Calculated properties

compound & space group & theory & remark & result & experimental value \\
\hline
Na/Si (001) Schottky junction & - & r²SCAN with HSE06 band edges & this method failed a lab check: a barrier's change between two contacts on one III–V crystal; this method failed a lab check: a barrier's change between two nitrides or other such compounds on Si or Ge & n-type SBH 0.744 eV; p-type SBH 0.375 eV & Na on Si: Schottky barrier for electrons = 0.43 eV (300 K, n-type) \\
orthorhombic NiGe (001) contact on orthorhombic TlI (010) & - & r²SCAN+rVV10 with HSE06 band edges & this method failed a lab check: a barrier's change between two metals on one substrate & n-type SBH 0.794 eV; p-type SBH 1.46 eV & - \\
Y5Ge3 on Si(111) & - & DFT-r2SCAN & - & interfacial energy per unit area (γ$_{int}$) 0.160 J/m² & - \\
anatase-structured TiO$_{2}$ (001)/Pd (111) interface & - & r²SCAN+rVV10 & this method failed a lab check: a work of adhesion's change between two substrates & W$_{sep}$ 1.35 J/m²; W$_{ad}$ (capped at 2γ_metal) 1.35 J/m²; contact angle 107 ° & - \\
cubic LaPd$_{3}$ (111) on trigonal Ti$_{6}$O (0001) & - & r²SCAN+rVV10 & - & W$_{sep}$ 3.70 J/m²; minimum distance across the interface d$_{min}$ 2.71 Å; work function of the film minus that of the substrate -0.984 eV & - \\
Im-3m Ta(111) on R3m InSe(0001) & - & r²SCAN+rVV10 & - & minimum distance across the interface d$_{min}$ 2.55 Å; interface dipole potential -1.33 eV & - \\
β-gadolinium molybdate & P$\bar{4}$2$_{1}$m & DFT-r2SCAN & - & mass density 4.47 g/cm^3; energy above the convex hull of competing phases 10 meV/atom; atomisation energy per atom 6.16 eV per atom & Gd2Mo3O12 (phase not stated): density = 4.58 g/cm³ (single crystal) \\
orthorhombic ScAlN$_{2}$ (010) [wurtzite (10-10)] covered by tetragonal CdAs$_{2}$ (100), lattice match 2 & - & r²SCAN+rVV10 with HSE06 band edges & - & E$_{v}$(film) - E$_{v}$(substrate) 1.33 eV; E$_{c}$(film) - E$_{c}$(substrate) -1.97 eV & - \\
orthorhombic MoO$_{3}$ (100) covered by tetragonal PdSe (100) & - & r²SCAN+rVV10 with HSE06 band edges & - & E$_{v}$(film) - E$_{v}$(substrate) 2.34 eV; E$_{c}$(film) - E$_{c}$(substrate) 0.0425 eV & - \\
AlScCO & P6$_{3}$mc & HSEsol & - & magnetization M 0.00 μ_B/atom & - \\
P-AuBr (001) covered by triclinic HfZrO$_{4}$ (101) [baddeleyite (-101)] & - & r²SCAN+rVV10 with HSE06 band edges & - & E$_{v}$(film) - E$_{v}$(substrate) -1.15 eV; E$_{c}$(film) - E$_{c}$(substrate) 1.72 eV & - \\
cubic HfN (100) contact on pyrochlore Gd$_{2}$Ti$_{2}$O$_{7}$ (100) & - & r²SCAN+rVV10 with HSE06 band edges & this method failed a lab check: a barrier's change between two metals on one substrate; 4f levels left out & n-type SBH 0.419 eV; p-type SBH 4.07 eV & - \\
La$_{0.5}$Y$_{0.5}$Al$_{0.5}$Sc$_{0.5}$O$_{3}$/AgNb$_{0.5}$Ta$_{0.5}$O$_{3}$ heterojunction on a (001) SrTiO$_{3}$ substrate & - & a dielectric-dependent hybrid + SOC & - & E$_{v}$(first layer) - E$_{v}$(second layer) -0.906 eV; theoretical bandgap of the first layer 6.67 eV; theoretical bandgap of the second layer 2.64 eV & - \\
P42/nmc ZrO2(001) on P-4m2 InGaAs2(001) [zincblende (100)], fit 2 & - & r²SCAN+rVV10 with HSE06 band edges & - & E$_{v}$(film) - E$_{v}$(substrate) -4.25 eV; E$_{c}$(film) - E$_{c}$(substrate) 0.880 eV & - \\
rhombohedral KNdTe$_{2}$ (10$\bar{1}$4) covered by cubic InSb (110) & - & r²SCAN+rVV10 with HSE06 band edges & 4f levels left out & E$_{v}$(film) - E$_{v}$(substrate) 0.697 eV; E$_{c}$(film) - E$_{c}$(substrate) -0.675 eV & - \\
tetragonal CdZnTe$_{2}$ (001) [zincblende (100)] covered by stannite Cu$_{2}$CdSnTe$_{4}$ (001) & - & r²SCAN+rVV10 with HSE06 band edges & - & E$_{v}$(film) - E$_{v}$(substrate) -0.126 eV; E$_{c}$(film) - E$_{c}$(substrate) -1.14 eV & - \\
GaN/Al0.375Ga0.625N on ZnO(10−10) & - & HSE06 + SOC & this method failed a lab check: barrier for holes & E$_{v}$(first layer) - E$_{v}$(second layer) 0.228 eV & - \\
cubic InP (110) on half-Heusler LiZnN (110) & - & r²SCAN+rVV10 & - & W$_{sep}$ 1.00 J/m²; minimum distance across the interface d$_{min}$ 1.75 Å; interface dipole potential 1.40 eV & - \\
WTe$_{2}$/GaGeTe bilayer & - & r²SCAN+rVV10 & - & E$_{bind}$ 14.7 meV/Å²; interface spacing 3.91 Å; interface dipole energy 0.0219 eV & - \\
CaGe on Si(001) & - & r²SCAN with HSE06 band edges & - & n-type SBH 0.472 eV; p-type SBH 0.647 eV & - \\
cubic AlP (110) on tetragonal CuInS$_{2}$ (110), lattice match 2 & - & r²SCAN+rVV10 & - & W$_{sep}$ 0.803 J/m²; minimum distance across the interface d$_{min}$ 2.17 Å; interface dipole potential 0.0130 eV & - \\
cubic CaO (100) on trirutile MgTa$_{2}$O$_{6}$ (100) & - & r²SCAN+rVV10 & - & W$_{sep}$ 0.395 J/m²; minimum distance across the interface d$_{min}$ 2.61 Å; interface dipole potential -0.495 eV & - \\
cubic BN (110) on trigonal Er$_{2}$O$_{2}$Se (01$\bar{1}$1) & - & r²SCAN+rVV10 & - & W$_{sep}$ 0.887 J/m²; minimum distance across the interface d$_{min}$ 1.49 Å; interface dipole potential 1.07 eV & - \\
orthorhombic Ta$_{3}$N$_{5}$ (023) covered by tetragonal Bi$_{2}$O$_{2}$Se (101) & - & r²SCAN+rVV10 with HSE06 band edges & - & E$_{v}$(film) - E$_{v}$(substrate) 0.377 eV; E$_{c}$(film) - E$_{c}$(substrate) -0.910 eV & - \\